rev-vdW-DF2 run on decomposition of adsorbed CCCHCHCC to adsorbed CCHCHCC and adsorbed atomic carbon on the Mo(111) surface finished: r‡(C–C), breaking bond = 2.24 angstrom, magnitude of the TS imaginary frequency with the slab atoms held fixed = 103 cm⁻¹, transition-state net Bader charge of the adsorbate = -3.24 e, E_ZPE(TS) − E_ZPE(IS) = -0.04 eV
HISS run on sapphire (alumina), rhodium at an interstitial site (Rh_i), total magnetic moment 0 μB for q = +3 and 1 μB for q = +2, metastable configuration at q = +2 (remark: such values missed their lab check) finished: PL FWHM (0 K, electron capture, initial charge +3) = 0.89 eV, PL FWHM (0 K, hole capture, initial charge +2) = 0.82 eV
HSE06 + Boltzmann transport with a constant relaxation time run on SrRu2P2 (I4/mmm, no. 139), geometry optimized at the r²SCAN level (remark: the same calculation in r2SCAN missed its lab check on Hall coefficients for a constant mean free path) finished: low-field ordinary Hall constant at 295 K for a field applied along the a direction (positive if hole-like) = 4.58 ×10⁻¹⁰ m³/C, ordinary Hall resistivity per unit field ρH/B at 295 K for weak B along c (negative for electron-like conduction) = -9.51 ×10⁻¹⁰ m³/C, ordinary ⟨RH⟩ (295 K, B → 0, orientation average) = -0.119 ×10⁻¹⁰ m³/C
rev-vdW-DF2 run on HCl adsorbed on the Al/Co-terminated CoAl(110) surface finished: Cl–H bond length in the adsorbate = 1.33 angstrom
DD-r²SCAN run on β-gallium oxide (C2/m, no. 12), nitrogen dopant on an oxygen site next to a titanium dopant on a gallium site (N_O–Ti_Ga), most stable geometry for each charge state (remark: the pair may not be bound; not checked against measurements) finished: lowest eigenvalue of the elastic dipole tensor in charge state +2, with the Fermi level at the VBM (positive for lattice expansion) = -3.3 eV, intermediate principal value of the elastic dipole tensor (positive = expansive) for charge state +2, Fermi level at the VBM = 7.2 eV, elastic dipole tensor, max. principal value (q = +2, EF at VBM, > 0 for expansion) = 12.0 eV
a collision-limit estimate on CCSD(T)//PBE0-D3(BJ) run on gas-phase reaction WF(OH)5 → W(OH)5 + F (remark: not checked against measurements) finished: log10(k∞,max/s⁻¹) at 200 °C = -30.0, log10(k∞,max/s⁻¹) at 300 °C = -21.8, log10(k∞,max/s⁻¹) at 400 °C = -16.0
PBE0-D3(BJ)//ωB97X-D3(BJ) run on gas-phase abstraction reaction of WBr5 with SiH3 to give WBr4 and SiH3Br (remark: the same calculation in ωB97M-V missed its lab check on transition metals' reaction enthalpies; strong spin-orbit coupling is left out) finished: reaction enthalpy ΔHr (298 K) = -195.9 kJ mol⁻¹
HISS run on monoclinic hafnium oxide (P2_1/c, no. 14), silver dopant on a hafnium site (Ag_Hf), total magnetization (μB): 1 for q = 0, 0 for q = -1 (remark: one charge is never the lowest (negative U); from an extrapolated curve; such barriers missed their lab check, and real ones can be far lower) finished: classical electron capture barrier at charge 0 from the configuration coordinate diagram = 2.19 eV
harmonic transition-state theory on r²SCAN+rVV10//rev-vdW-DF2 run on CH3F(ads) → CH3(ads) + F(ads) on Si-terminated PtSi(011) (axes b < a < c) (remark: the same calculation in rev-vdW-DF2 missed its lab check on barriers) finished: log10 of the rate constant of the forward reaction in s⁻¹ at 200 °C = 9.8, log10 of the rate constant of the forward reaction in s⁻¹ at 300 °C = 10.2, log10 of the rate constant of the forward reaction in s⁻¹ at 400 °C = 10.4, common logarithm of the rate constant of the back reaction in s⁻¹ per site, at 300 °C and unit coverages = -20.9, log10 of the fraction of gas-phase collisions with the surface that lead to reaction at 300 °C = -1.9
B2GP-PLYP-D3(BJ)//ωB97X-D3(BJ) run on the gas-phase dissociative ionization e⁻ + GeMe2F → GeMeF⁺ + CH3 + 2 e⁻ (remark: not checked against measurements) finished: thermochemical reaction threshold ΔE(0 K) = 10.61 eV
rev-vdW-DF2 run on CH3NH2 on the (111) surface of iridium (remark: this method missed its lab check on binding energies) finished: ΔG_ads (harmonic approximation, 200 °C, 10 Pa) = -0.23 eV, ΔG_ads (harmonic approximation, 300 °C, 10 Pa) = 0.02 eV, ΔG_ads (harmonic approximation, 400 °C, 10 Pa) = 0.27 eV
PBE0-D3(BJ)//ωB97X-D3(BJ) run on gas-phase oxidative addition Ir(EtCp)(CO) + H2 → IrH2(EtCp)(CO) (remark: the same calculation in ωB97M-V missed its lab check on transition metals' reaction enthalpies; strong spin-orbit coupling is left out) finished: reaction enthalpy ΔHr (298 K) = -246.5 kJ mol⁻¹
HSE06-D3//r²SCAN+rVV10 run on CH4 adsorbed on amorphous SiO2 with 4.1 Si-CH3 per nm², coverage 0.69 per nm², intact (remark: not checked against measurements; one small patch, and a learned potential made the glass) finished: adsorption energy, negative when adsorption is favourable = -0.25 eV
r²SCAN+rVV10 with PBEsol's Born charges and ε∞ run on rock-salt-structured MgO with Mg-site Be substitution (4 in 16 f.u.), one quasi-random cell, (111) film at -1% biaxial strain, space group P1, pseudocubic axes a ≤ b ≤ c, single domain at 0 K and fixed strain (remark: not checked against measurements; for one orientation of the dopants; r2SCAN+rVV10 misses the rise in permittivity seen in real (Be,Mg)O films) finished: out-of-plane differential permittivity averaged over fields from −1 to +1 MV/cm = 8.89, P(1 MV/cm) − P(0) along the film normal = 0.70 μC/cm², out-of-plane energy storage density at 1 MV/cm = 0.35 J/cm³
r²SCAN+rVV10 run on H2S adsorbed on amorphous InGaZnO4 with 6.9 OH per nm², coverage 0.86 per nm², intact (remark: not checked against measurements; one small patch, and a learned potential made the glass; the surface is metastable, as it has a lower form; at best metastable, as a reacted form is lower in r2SCAN+rVV10) finished: adsorption energy, negative when adsorption is favourable = -0.63 eV
ωB97M-V/C-PCM//B3LYP-D4 run on aqueous cleavage of the Si-N bond of Si(NH2)2(OH)-NHSiH3 (a cluster model of silicon nitride) by acetic acid, 3 additional explicit water molecules, 1 M etchant, associative mechanism (remark: this method missed its lab check; the change with temperature is unreliable; probably overstates the barrier, as another protonated group would leave first; ωB97M-V's Si-N barriers are far below those from measured etch rates) finished: log10 of the reaction rate per bond in 1/s from the Eyring equation at 80 °C with 1 M etchant = 3.4
r2SCAN run on titanium disilicide (Fddd, no. 70), C54 structure, axes b < a < c, in compression along [010], other stresses relaxed finished: transverse strain ε_[100] under an applied compressive strain of 12% = 2.5 %
B2GP-PLYP-D3(BJ)//ωB97X-D3(BJ) run on gaseous Ru(allyl)Br⁺, quartet, cation of: (allyl)bromoruthenium (remark: a ground state's spin is unsure) finished: electronic energy difference E(doublet) − E(quartet) = -0.09 eV
r²SCAN on r²SCAN+rVV10 geometries run on pristine CoSi2(111) terminated by a complete Si–Co–Si triple layer, C atom (in C4H10Ga; bonded to 3 H and C; one of 2 alike) of reacted GaEt3 (split into C4H10Ga (on Co and Si) and C2H5 (on Si)), areal coverage of 0.91 per square nanometer (remark: other products may be lower) finished: C Bader charge (ground state) = 0.03 e, net Bader charge of the core-ionized carbon atom, core-hole charge included = -1.07 e, increase in the adsorbate's Bader electron population with the core hole (an overestimate of the charge transfer) = 0.47
r2SCAN run on amorphous In-Ga-Zn oxide (In:Ga:Zn = 1:1:4), Zn atom (neighbours O at 1.93, 1.94 and 2.12 Å; H at 1.64 Å; nearest metal Zn at 2.90 Å; 1.64 Å from the defect) at an O vacancy holding one H (charge +1; as H on metal; the missing O was bonded to 4 Zn; nearest metals Zn at 2.1 Å, Zn at 2.3 Å, Zn at 2.4 Å, Zn at 2.6 Å and Zn at 3.3 Å) (remark: such values missed their lab check; a learned potential made the glass; includes a lasting rearrangement of the glass) finished: nuclear quadrupole coupling constant C_Q of ⁶⁷Zn = 21.9 MHz, asymmetry parameter η of the electric field gradient tensor = 0.55
LAK ΔSCF on r²SCAN geometries run on TaN(001)–amorphous Al2O3–TaN(001) junction with O added at an areal density of 4.8 nm⁻², N atom (bonded to 1 Al at 1.83 Å and 4 Ta at 2.13 to 2.16 Å; bonded to the added Al; 1.5 Å into the electrode from the electrode's outer plane) at Al on Ta's site (0.3 Å outside the electrode's outer plane) in a stack (remark: atoms' shifts narrowly missed their lab check; one small model of the interface; the stack has a lower, rebuilt form) finished: N 1s core-level shift relative to the same atom in the defect-free structure = -1.12 eV
rev-vdW-DF2//r²SCAN+rVV10 run on otherwise clean pseudomorphic Ge0.875Sn0.125(001)-2×1 on Ge (−1.9% in-plane strain), reaction H* + H* → H2(g) (recombinative desorption) at the two atoms of one dimer (Ge-H and Ge-H), lateral cell area of 2.56 nm² (remark: not checked against measurements; one random arrangement of the alloy; other bonds change too; the surface rearranged as it relaxed) finished: reaction energy with products at infinite separation = 0.77 eV, pre-desorption reaction energy (to adsorbed products) = 0.72 eV, desorption energy E_des (gaseous product) = 0.05 eV
PBEsol run on perovskite SrTiO3 with 1 Sc for Ti and 1 F for O in 8 formula units, lowest arrangement found, stress-free, space group Cm, pseudocubic axes a ≤ b ≤ c, single domain at 0 K and fixed strain (remark: the same calculation in r2SCAN+rVV10 missed its lab check; a very soft mode makes the permittivity uncertain along one axis; the cell is polar, so this may be a frozen ferroelectric's response; omits the quantum motion that keeps real SrTiO3 non-polar) finished: lowest principal static dielectric constant = 71.2, intermediate principal component of the diagonalized static dielectric tensor = 188, ε_static (largest eigenvalue) = 530
harmonic transition-state theory on RPBE//rev-vdW-DF2 run on reaction Ti(CH3CH(CH3)OH)(CH3CH(CH3)O)(NH)* → Ti(CH3CH(CH3)O)(NH)* + CH3CH(CH3)OH* on N/Ti-terminated TiN(100) finished: log10 of the rate constant of the forward reaction in s⁻¹ at 200 °C = 8.6, log10 of the rate constant of the forward reaction in s⁻¹ at 300 °C = 9.2, log10 of the rate constant of the forward reaction in s⁻¹ at 400 °C = 9.7
r²SCAN+rVV10 run on amorphous SiO2 (OH/Si = 1/6, modeled as Si36O75H6), one CO molecule, at rest in the deepest energy well of a single cell, centered 3.17 Å from the closest atom of the undisturbed matrix, with a closest contact of 3.15 Å between C and O (remark: the glass is a bond-switching model) finished: largest harmonic wavenumber of the guest species with the host immobilized = 2180 cm⁻¹, 2nd highest harmonic normal-mode frequency of the gas species with the glass network fixed = 130 cm⁻¹, 3rd highest harmonic frequency of the guest (host atoms fixed) = 100 cm⁻¹, 4th highest harmonic normal-mode frequency of the gas species with the glass network fixed = 80 cm⁻¹, 5th highest harmonic normal-mode frequency of the gas species with the glass network fixed = 70 cm⁻¹
r²SCAN+rVV10 run on β-Si3N4(0001) with surface group densities of 6.0 nm⁻² for NH2 and 6.0 nm⁻² for NH, etch step (*N)2(*NH)Si(OH) + HCOOH(g) → (*N)(*NH)Si(OCHO)(OH) + *NH (HCOOH breaking the Si-N back bond (to *N)), 1.50 nm² slab model finished: new Si-O bond length in the product = 1.73 angstrom, new N-H bond length in the product = 1.01 angstrom
PBEsol ΔSCF on HSE06 geometries run on amorphous HfO2 film on amorphous SiO2, Hf atom (bonded to 6 O at 2.00 to 2.32 Å; 0.0 Å from the defect's centre; 2.0 Å into the amorphous HfO2 from the interface) at a regular Hf atom (as a self-trapping site) (charge -2; 2.0 Å into the amorphous HfO2 from the interface) in a stack (remark: atoms' shifts narrowly missed their lab check; one small model of the interface; includes a wider rearrangement of the stack; the frozen core made Hf's shifts 21% too large in test molecules) finished: Hf 4f core-level shift relative to the same atom in the defect-free structure = -1.72 eV, Hf 4f binding-energy shift excluding final-state screening, vs. the same atom with no defect = -0.99 eV, final-state contribution to the Hf 4f core-level shift relative to the same atom without the defect = -0.73 eV
HSE06 on r²SCAN geometries run on amorphous Ga-Zn-O with Ga:Zn = 2:1, Zn atom (neighbours O at 1.91, 1.95, 2.05 and 2.07 Å; nearest metal Ga at 3.08 Å; 4.02 Å from the defect) at interstitial H (charge 0; as H on metal; nearest metals Zn at 1.7 Å, Zn at 2.8 Å, Ga at 3.2 Å, Ga at 3.3 Å and Ga at 3.4 Å) (remark: a learned potential made the glass; this form is never the stable one in HSE06) finished: s contribution to the local spin moment in the PAW sphere = 0.000 electrons, np↑ − np↓ within the atomic PAW sphere = 0.001 electrons, d contribution to the atomic spin moment inside the PAW sphere = 0.005 electrons
r²SCAN+rVV10 run on Sc-doped layered hexagonal AlN (25% of cation sites, layers held flat), epitaxially strained to the (0001) plane of the wurtzite phase at -2% biaxial strain, single Al36Sc12N48 SQS finished: crystal volume per cation-sublattice site = 19.70 Å3, c/a ratio = 1.448, average in-plane stress (positive = tensile, negative = compressive) = -42.9 GPa
r²SCAN on HSE06 geometries run on rutile germanium dioxide (P4_2/mnm, no. 136), germanium vacancy (V_Ge), charge -3, spin 1/2, about C1 symmetry, nucleus: O with 2 Ge at 1.77 to 1.78 Å, 2.79 Å from the atom with the most spin finished: net spin within the atom's Voronoi cell = 0.040 electrons
r²SCAN+rVV10 run on benzotriazole adsorbed on Si0.5Ge0.5(100)-(2×1), with one H on each dimer atom, coverage 0.82 per nm², intact (remark: not checked against measurements; one random arrangement of the alloy) finished: adsorption energy, negative when adsorption is favourable = -0.43 eV
rev-vdW-DF2//r²SCAN+rVV10 run on AlN(0001) with 3/4 ML NH2 and 1/4 ML NH3 on the top-layer Al atoms, reaction MoCl5 → MoCl4(NH)* + Cl* (in which its Mo-Cl bond parts, with what it took from the surface in brackets), slab cell with a surface area of 1.00 nm² (remark: not checked against measurements; other bonds change too; the polar slab has an unscreened field) finished: energy change from isolated reactants to adsorbed products, surface annealed = -2.51 eV